{"compound": "Br7Cs3Ge2", "space_group": "I4/mmm, No. 139", "method": "r²SCAN + SOC", "spin splitting ΔE_VB [meV]": 0.00, "valence-band spin-splitting coefficient α [eV Å]": 0.00, "conduction band spin-splitting energy [meV]": 0.00, "conduction-band spin-splitting coefficient α [eV Å]": 0.00}
{"compound": "SrBi2Ta2O9", "space_group": "Cmc21", "method": "r²SCAN+rVV10 shifted to the HSE06 gap", "long-wavelength refractive index": 2.07, "optical dielectric constant": 4.28, "refractive index at 589 nm": 2.13, "birefringence in the long-wavelength limit": 0.033, "optical birefringence at 589 nm": 0.035, "ν_d": 23, "observed": "electronic permittivity = 5.3; SrBi2Ta2O9 (Cmc21): refractive index = 2.25 (film, at 1064 nm)"}
{"compound": "marcasite-type cobalt diantimonide", "method": "r2SCAN meta-GGA", "Im ε_inter at ħω = 3 eV": 30, "Im ε_inter at ħω = 5 eV": 10}
{"compound": "ScSe3Ti", "space_group": "C2/m, No. 12", "method": "r2SCAN meta-GGA", "Ti quadrupolar coupling constant C_Q (absolute value) [MHz]": 19.9, "frequency of the uppermost Ti NQR line [MHz]": 4.11}
{"compound": "HPd3Tl", "space_group": "Pm-3m, No. 221", "method": "r2SCAN meta-GGA", "1s orbital population per H atom (occupied states)": 1.1, "H 1s-band center vs. E_F (occupied states) [eV]": -7.00}
{"compound": "Ag4Pt", "space_group": "C2/m, No. 12", "method": "r2SCAN meta-GGA", "average Bader volume of Pt [Å^3]": 18.9, "average Bader volume of Ag [Å^3]": 16.2}
{"compound": "FeY", "space_group": "R-3m, No. 166", "method": "r²SCAN+rVV10", "mean atomic volume [Å3/atom]": 23.0}
{"compound": "RbNdTe4", "space_group": "P4/nbm", "method": "r²SCAN+rVV10", "DOS-weighted average of E − E_VBM over occupied Te 5p states [eV]": -2.84}
{"compound": "CrF8NaSr2", "space_group": "P21/c, No. 14", "method": "r²SCAN+U", "mean atoms-in-molecules (AIM) charge on Na [e]": 0.91, "mean atoms-in-molecules (AIM) charge on Sr [e]": 1.73, "mean atoms-in-molecules (AIM) charge on Cr [e]": 2.05, "mean atoms-in-molecules (AIM) charge on F [e]": -0.80}
{"compound": "Ag2BiF8Zn", "space_group": "P2/m, No. 10", "method": "r2SCAN meta-GGA", "modulus of elasticity in shear [GPa]": 16.3, "elastic modulus [GPa]": 42.4, "Poisson's coefficient ν": 0.30, "density ρ [g/cm3]": 6.30, "bulk modulus of elasticity [GPa]": 17.3, "A^U": 6.7}
{"compound": "C10H10CoI", "space_group": "Cmcm", "method": "r²SCAN+rVV10", "C44 [GPa]": 5.0, "C55 [GPa]": 4.8, "C66 [GPa]": 3.6}
{"compound": "Mg2In3TiS8", "space_group": "R-3m", "method": "r2SCAN meta-GGA", "minimum Mg–S interatomic distance [Å]": 2.45, "minimum Ti–S interatomic distance [Å]": 2.53, "minimum In–S interatomic distance [Å]": 2.60}
{"compound": "Ge2LaPdRh", "space_group": "P4/nmm, No. 129", "method": "r2SCAN meta-GGA", "unscreened intraband plasma energy [eV]": 4.08, "minimum principal-axis bare plasma energy ħω_p,min [eV]": 2.06, "lowest bulk plasmon energy [eV]": 13.62, "−ε_1/ε_2 at 633 nm": 0.11, "percentage of solar radiation absorbed by an opaque slab [%]": 43, "fraction of daylight transmitted by a 10-nm-thick film [%]": 31}
{"compound": "GaHfPdRh", "space_group": "F-43m, No. 216", "method": "r2SCAN meta-GGA", "calculated E_g [eV]": 0.00}
{"compound": "Ga4Pt13Y6", "space_group": "Im-3m, No. 229", "method": "r2SCAN meta-GGA", "reflectance trough wavelength [nm]": 480, "reflectivity at the bottom of the spectral dip [%]": 42}
{"compound": "CALYO", "space_group": "I4mm, No. 107", "method": "r2SCAN meta-GGA", "V_zz(Al) [×10²¹ V/m²]": 2.09, "asymmetry parameter of the electric field gradient at Al": 0.00, "Al quadrupolar coupling constant C_Q (absolute value) [MHz]": 7.41, "frequency of the uppermost Al NQR line [MHz]": 2.22}
{"compound": "CuInMg2S4", "space_group": "I-42m, No. 121", "method": "r²SCAN shifted to the HSE06 gap", "n_⊥c (λ = 589 nm)": 2.44, "real part of the refractive index for E ∥ c at 589 nm": 2.33}
{"compound": "BNi6SiY2", "space_group": "R-3m, No. 166", "method": "r2SCAN meta-GGA", "mean atomic volume [Å3/atom]": 13.8}
{"compound": "C20H36Sn2", "space_group": "P-1", "method": "r²SCAN+rVV10", "compression modulus [GPa]": 11}
{"compound": "CaPt3In6", "space_group": "P21/m", "method": "r2SCAN meta-GGA", "calculated band gap with SOC [eV]": 0.00}
{"compound": "ordered RaTe0.75Se0.25", "space_group": "Cmmm, No. 65", "method": "r²SCAN+rVV10", "minimum Ra–Se interatomic distance [Å]": 3.48, "minimum Ra–Te interatomic distance [Å]": 3.56}
{"compound": "L21 Cu2InY", "method": "r2SCAN meta-GGA", "Re(ε) at 633 nm": 3.6, "dielectric loss factor ε″ at 633 nm wavelength": 17}
{"compound": "FeLa2MnO6", "space_group": "C2/m, No. 12", "method": "r²SCAN+U", "modulus of elasticity in shear [GPa]": 71.0, "elastic modulus [GPa]": 186, "Poisson's coefficient ν": 0.31, "density ρ [g/cm3]": 6.57, "bulk modulus of elasticity [GPa]": 161, "A^U": 0.50}
{"compound": "Cl6CsNbTl", "space_group": "C2/c, No. 15", "method": "HSE06 hybrid DFT", "calculated smallest direct band-gap energy E_g,dir [eV]": 1.64}
{"compound": "rhombohedral GST124", "method": "r²SCAN+rVV10", "4s orbital population per Ge atom (occupied states)": 1.9, "DOS-weighted average of E − E_VBM over occupied Ge 4s states [eV]": -7.57, "4p orbital population per Ge atom (occupied states)": 2.2, "5s orbital population per Sb atom (occupied states)": 1.9, "DOS-weighted average of E − E_VBM over occupied Sb 5s states [eV]": -9.24, "5p orbital population per Sb atom (occupied states)": 2.8}
{"compound": "TaPt9Al2", "space_group": "P4/mmm", "method": "r2SCAN meta-GGA", "plasma frequency ω_p [eV]": 2.89, "rms band velocity at the Fermi level [×10⁵ m/s]": 3.46, "ρλ [×10⁻¹⁶ Ω m²]": 22.3, "minimum plasma energy ħω_p [eV]": 2.85, "ω_p,max [eV]": 2.96, "resistivity–mean free path product along the best axis [×10⁻¹⁶ Ω m²]": 22.1}
{"compound": "Cu2IrNi6", "space_group": "C2/m, No. 12", "method": "r2SCAN meta-GGA", "site-projected magnetic moment of Ir [μB]": 0.32, "site-projected magnetic moment of Cu [μB]": 0.04}
{"compound": "Cu2FeLa6", "space_group": "P21/c, No. 14", "method": "r2SCAN meta-GGA", "5d orbital population per La atom (occupied states)": 2.3, "La 5d-band center vs. E_F (occupied states) [eV]": -1.35, "4f orbital population per La atom (occupied states)": 0.2, "La 4f-band center vs. E_F (occupied states) [eV]": -1.18, "3d orbital population per Fe atom (occupied states)": 7.0, "Fe 3d-band center vs. E_F (occupied states) [eV]": -1.56}
{"compound": "AgCuZn", "space_group": "Imm2, No. 44", "method": "r2SCAN meta-GGA", "V_zz(Zn) [×10²¹ V/m²]": 0.57, "asymmetry parameter of the electric field gradient at Zn": 0.07, "Zn quadrupolar coupling constant C_Q (absolute value) [MHz]": 1.68, "frequency of the uppermost Zn NQR line [MHz]": 0.502}
{"compound": "Cd2(OH)3Cl", "space_group": "Pnma", "method": "r2SCAN meta-GGA", "calculated E_g [eV]": 2.68}
{"compound": "O4Y2Zn", "space_group": "C2/m, No. 12", "method": "r²SCAN + SOC", "electronic band gap at the r2SCAN+SOC level [eV]": 3.53}
{"compound": "LaO6PdSb", "space_group": "P-31c, No. 163", "method": "r²SCAN shifted to the HSE06 gap", "long-wavelength refractive index": 2.16, "optical dielectric constant": 4.65, "refractive index at 589 nm": 2.24, "birefringence in the long-wavelength limit": 0.116, "optical birefringence at 589 nm": 0.139, "ν_d": 18}